{"formula": "SiH3N(CH3)2* → SiH2N(CH3)2* + H* step on PtSi(011) with Si termination, axes b < a < c, and 5.1 F per nm² preadsorbed", "case": "surface cell area 1.58 nm²", "xc": "rev-vdW-DF2", "remark": "the surface itself rearranges; the layer rearranges into a higher form than its reference, and a lower one may exist; DFT didn't follow the whole path", "Si-H distance in the transition state (breaking bond) [Å]": 2.23, "magnitude of the transition state's imaginary frequency (rigid slab) [cm-1]": 222, "net Bader charge on the adsorbate in the transition state [e]": 0.44, "zero-point correction to the forward barrier [eV]": 0.00}
{"formula": "reaction Si2H6* + F* → SiH3SiH2* + HF* on Si-terminated tetragonal MoSi2(112) precovered with 14.5 F per nm²", "case": "surface cell area 1.24 nm²", "xc": "rev-vdW-DF2", "remark": "the layer has a lower arrangement that the search missed; the barrier may be too high, as the path starts above the reactants' lowest state; the surface itself rearranges; the layer rearranges into a higher form than its reference, and a lower one may exist; may include a further rebuilding of the surface", "Si-H distance in the transition state (breaking bond) [Å]": 1.87, "H-F distance in the transition state (forming bond) [Å]": 1.25, "magnitude of the transition state's imaginary frequency (rigid slab) [cm-1]": 1079, "net Bader charge on the adsorbate in the transition state [e]": -0.17, "zero-point correction to the forward barrier [eV]": -0.09}
{"formula": "SiH3Cl* → SiH2Cl* + H* on Ru/Si-terminated CsCl-type RuSi(110) with 13.4 O/nm² preadsorbed", "case": "surface cell area 0.97 nm²", "xc": "rev-vdW-DF2", "remark": "the layer has a lower arrangement that the search missed; the surface itself rearranges; counts from the reactant's rearranged layer; may include a further rebuilding of the surface", "Si-H distance in the transition state (breaking bond) [Å]": 2.31, "magnitude of the transition state's imaginary frequency (rigid slab) [cm-1]": 489, "net Bader charge on the adsorbate in the transition state [e]": 0.02, "zero-point correction to the forward barrier [eV]": -0.01}
{"formula": "reaction Si2H6* → SiH3SiH2* + H* on Si-terminated MnP-type RhSi(011) (axes b < a < c) precovered with 4.4 CH2CHCH2 per nm²", "case": "surface cell area 1.58 nm²", "xc": "rev-vdW-DF2", "remark": "the barrier may be too high, as the path starts above the reactants' lowest state; the layer rearranges into a higher form than its reference, and a lower one may exist; the saddle is mainly another motion than the bond's breaking", "Si-H distance in the transition state (breaking bond) [Å]": 1.57, "magnitude of the transition state's imaginary frequency (rigid slab) [cm-1]": 24, "net Bader charge on the adsorbate in the transition state [e]": 0.00, "zero-point correction to the forward barrier [eV]": -0.02}
{"formula": "the reaction Si3H8* + I* → SiH3SiH2SiH2* + HI* on Si-terminated HfSi(210) (axes b < c < a)", "xc": "rev-vdW-DF2", "Si-H distance in the transition state (breaking bond) [Å]": 2.17, "H-I distance in the transition state (forming bond) [Å]": 1.80, "magnitude of the transition state's imaginary frequency (rigid slab) [cm-1]": 357, "net Bader charge on the adsorbate in the transition state [e]": -1.25, "zero-point correction to the forward barrier [eV]": -0.10}
{"formula": "SiH2Cl2* → SiHCl2* + H* step on IrSi(011) with Si termination, axes b < a < c, and 19.1 Ir per nm² preadsorbed", "case": "surface cell area 1.57 nm²", "xc": "rev-vdW-DF2", "remark": "the saddle is mainly another motion than the bond's breaking", "Si-H distance in the transition state (breaking bond) [Å]": 1.54, "magnitude of the transition state's imaginary frequency (rigid slab) [cm-1]": 32, "net Bader charge on the adsorbate in the transition state [e]": 0.09, "zero-point correction to the forward barrier [eV]": -0.03}
{"formula": "the reaction SiH2I2* → SiHI2* + H* on Si-terminated Mo3Si(110) precovered with 3.0 CO per nm²", "case": "1.35 nm² cell", "xc": "rev-vdW-DF2", "Si-H distance in the transition state (breaking bond) [Å]": 2.18, "magnitude of the transition state's imaginary frequency (rigid slab) [cm-1]": 560, "net Bader charge on the adsorbate in the transition state [e]": -0.49, "zero-point correction to the forward barrier [eV]": -0.06}
{"formula": "the reaction SiH2I2* → SiHI2* + H* on Ni-terminated δ-Ni2Si(100) (axes b < a < c) precovered with 2.9 CH2CHCH2 per nm²", "case": "1.05 nm² cell", "xc": "rev-vdW-DF2", "remark": "the layer rearranges into a higher form than its reference, and a lower one may exist", "Si-H distance in the transition state (breaking bond) [Å]": 2.44, "magnitude of the transition state's imaginary frequency (rigid slab) [cm-1]": 281, "net Bader charge on the adsorbate in the transition state [e]": -0.16, "zero-point correction to the forward barrier [eV]": -0.03}